First-principles data

Crystal, System, Method, Remark, Band-filling shift of the absorption edge for as many electrons in the rigid bands of the dopant-free host [eV], "Electron optical mass (pristine host, rigid-band model, same carrier concentration) [mₑ]", Bare plasma energy for the same number of electrons in the rigid bands of the undoped host [eV]
R3m-phase InGaZnO4 doped on the Ga site at Ta/(Ta + Ga) = 11.1 at.% (1.4×10²¹ Ta atoms/cm³), "Ga and Zn ordered into separate layers, periodic C1h impurity centers in the neutral charge state, lattice vectors from r2SCAN before doping, SOC off", HSE06 on r2SCAN geometries, "this method missed its lab check; another form is close in energy, and other methods may prefer it", 1.902, 0.619, 2.46
cubic In2O3 (space group Ia-3) in which Ti replaces 1.56% of the In atoms (4.8×10²⁰ cm⁻³), "ordered array of neutral impurities, 6 nearest-neighbor O, pure host's r2SCAN lattice, local symmetry 2, spin-orbit coupling neglected", r²SCAN, "the same calculation in HSE06 missed its lab check; another form is close in energy, and other methods may prefer it", 0.854, 0.329, 1.41